First-principles data

Ir5Si (Cmmm)
functional: GGA-PBEsol
theoretical energy band gap: 0.00 eV

Al2B5N6P (R3m, no. 160)
functional: TM
theoretical energy band gap: 0.00 eV